First-principles data

1. SrLaIr (P3m1): DFT (PBEsol) (remark: doubtful) mean magnitude of the group velocity on the Fermi surface 3.308 10⁵ m/s, free-carrier plasma energy in the c direction 2.311 eV
2. YLaAgCu (F-43m): r2SCAN meta-GGA (remark: doubtful) mean magnitude of the group velocity on the Fermi surface 4.091 10⁵ m/s
3. hcp In (P63/mmc): HSE06 hybrid DFT (remark: doubtful) mean magnitude of the group velocity on the Fermi surface 16.00 10⁵ m/s
4. FeGa (Pm-3m): WC+SOC mean magnitude of the group velocity on the Fermi surface 2.453 10⁵ m/s, maximum spin magnetic moment on a single atom 0.783 μ_B
5. ordered MgGe0.5Si0.5 (Amm2): r2SCAN-L (remark: doubtful) mean magnitude of the group velocity on the Fermi surface 6.990 10⁵ m/s
6. alpha-VIr (Cmmm), -1.5% strain along [100], no Poisson relaxation: SG4 mean magnitude of the group velocity on the Fermi surface 2.730 10⁵ m/s, strain energy 4.635 meV atom⁻¹, uniaxial stress σ (positive in tension) -7.427 GPa
7. InGe (Fd-3m): DFT (PBEsol) (remark: doubtful) mean magnitude of the group velocity on the Fermi surface 10.44 10⁵ m/s
8. AuZn2Ga (R3m): r2SCAN meta-GGA (remark: doubtful) mean magnitude of the group velocity on the Fermi surface 12.23 10⁵ m/s
9. TlAu2Sb (Pm): HSE06 hybrid DFT (remark: doubtful) mean magnitude of the group velocity on the Fermi surface 10.27 10⁵ m/s
10. Hf2VAu (P4/mmm): HSE06 hybrid DFT mean magnitude of the group velocity on the Fermi surface 4.421 10⁵ m/s
11. Cu2PtNi (Pmmm): r2SCAN meta-GGA mean magnitude of the group velocity on the Fermi surface 2.854 10⁵ m/s, G_VRH 61.86 GPa, Young's modulus (Voigt–Reuss–Hill average) 168.3 GPa, Poisson's ratio from the Hill-averaged bulk and shear moduli 0.361, speed of sound (longitudinal, polycrystalline) 4.702 km/s, transverse wave speed cT in a polycrystalline solid 2.195 km/s
12. SrYAg2 (P4/mmm), keeping the SrCaAg2 lattice: r2SCAN meta-GGA mean magnitude of the group velocity on the Fermi surface 4.492 10⁵ m/s, Drude ħω_p (rms average over x, y and z) 4.719 eV, bare in-plane plasma frequency ωp,ab 4.852 eV, free-carrier plasma energy in the c direction 4.441 eV, ρ × λ (directional average) 11.87 10⁻¹⁶ Ω m², basal-plane ρλ 11.39 10⁻¹⁶ Ω m²